Formula & Symmetry & Case & Method & Calculated band gap Eg [eV] \\
\hline
LaY2In3 & P4/mmm & - & WC & 0.0 \\
tetragonal Mg₅Sc₃ & I4/mmm & - & HSE06 & 0.0 \\
orthorhombic Tl₂O₂ClBr & Pmm2 & - & SOGGA11 & 1.4 \\
tetragonal CoPb₂ & I4/mcm & lattice fixed to that of CoSn₂ & HSE06 & 0.0 \\
rhombohedral CuAlSn₂O₆ & R3 & external pressure of 4 GPa & LDA & 0.0 \\
rhombohedral BaAlGaB₂O₇ & R3 & uniaxial strain ∥ [112̄0]: +2.4% & DD-RSH-CAM & 8.9 \\
CaC2-type barium dioxide & - & - & BEEF-vdW & 2.5 \\
cubic MgAgPdZn & F4̄3m & lattice fixed to that of MgRhPdZn & HSE06 & 0.0 \\
TaMoW8 & P-1 & - & LDA & 0.0 \\
Ta2W3CN4 & P-6m2 & - & r2SCAN & 0.0 \\
monoclinic B₃PAsSb & Cm & - & r²SCAN+rVV10 & 0.8 \\
rhombohedral Ge₂SiN₄ & R3m & - & LDA & 1.8 \\